| Compound | Case | Functional | Remark | Result |
|---|---|---|---|---|
| the reaction Ti(N(CH3)2)3Cp(g) + 2 SiH3CH3(g) → TiSi2(s) + CpH(g) + HN(CH3)2(g) + 2 CH3NCH2(g) + 2 H2(g) + 2 CH4(g) | - | ωB97M-V with measured sublimation enthalpies and rev-vdW-DF2's formation energy of the solid | this method missed its lab check | reaction enthalpy at 298 K 1.39 eV |
| Si$_2$H$_6$ on the Si-terminated CoSi$_2$(111) surface with a precoverage of 2.7 Cp per nm² | lateral cell area: 1.49 nm² | rev-vdW-DF2 | the search may have missed a lower arrangement of the layer | Bader net charge Q$_{ads}$ 0.00 e; work function shift upon adsorption -0.02 eV; largest harmonic frequency of the adsorbed species 2166 cm⁻¹ |
| 2×2 In adatom structure of clean InN(0001) | reaction NH3(g) → NH2* + H* (dissociative adsorption; NH2 goes to the In rest atom and H to the In adatom) at an adatom and the nearest rest atom (bare In and bare In), lateral cell area of 1.30 nm² | transition-state theory on RPBE//r2SCAN+rVV10 | r2SCAN+rVV10 missed its lab check on barriers; the path was followed in a higher electronic state | log10 of the surface reaction rate constant in s⁻¹, starting from the adsorbed state, at 400 °C 2.7; log10 of the surface reaction rate constant in s⁻¹, starting from the adsorbed state, at 550 °C 4.5; log10 of the surface reaction rate constant in s⁻¹, starting from the adsorbed state, at 700 °C 5.7 |
| amorphous In-Zn oxide (In:Zn = 1:5) | O atom (bonded to 1 In and 3 Zn at 1.96 to 2.12 Å), defect-free, quenched sample 6 | r2SCAN with semicore states | such values missed their lab check; a learned potential made the glass; the sign means little, as η is near 1 | oxygen-17 quadrupolar coupling C_Q 1.03 MHz |
| F_N substitutional defect near the Al$_2$O$_3$/GaN(0001) interface | at a depth of 0.4 Å in GaN, measured from interface 1 between its Ga face (0001) and Al$_2$O$_3$ | r²SCAN | one site in one model; a metastable level in HSE06; the same calculation in HSE06 missed its lab check | +2/+1 trap level above the GaN valence band edge 1.98 eV |
| α-cristobalite SiO2(101) with 4.9 single silanols per nm² | reaction O-Si(SiCl3)Cl2* + H2O2 → O-Si(SiCl3)Cl(OOH)* + HCl (co-reactant's ligand exchange; following O-H* + Si2Cl6 → O-Si(SiCl3)Cl2* + HCl; the grafted Si is bonded to one O of the surface; SiCl3 = trichlorosilyl), 1.63 nm² cell | r2SCAN+rVV10 | - | ZPE correction to the activation energy relative to the adsorbed state -0.04 eV; zero-point energy correction to the transition-state energy relative to the separated reactants 0.03 eV; zero-point energy correction to the adsorption energy before reaction 0.08 eV; ZPE correction to the reaction energy from separated reactants to separated products -0.08 eV |
| amorphous In-Ga-Zn oxide (In:Ga:Zn = 1:1:2) | O atom (bonded to 1 Ga and 3 Zn; 3.01 Å from the defect) at an O vacancy (charge +2; the missing O was bonded to 2 Ga and 1 Zn; nearest metals Zn at 2.6 Å, Ga at 2.9 Å, Ga at 3.0 Å, Zn at 3.1 Å and Zn at 3.2 Å) | r²SCAN | such values missed their lab check; a learned potential made the glass; includes a lasting rearrangement of the glass | oxygen-17 quadrupolar coupling C_Q -2.84 MHz; electric field gradient asymmetry parameter 0.51 |
| fcc Rh Σ3(112)[1-10] symmetrical tilt grain boundary with Pd solute | solute coverage of one atom per 0.71 nm² | r²SCAN | only its sign was checked against measurements | free-surface minus interface segregation energy per solute atom (Rice-Wang, negative = embrittling), with the solute at its as-cleaved surface site -0.14 eV; segregation-induced change in ideal work of fracture per unit area, solute staying at its as-cleaved site -0.03 J m⁻² |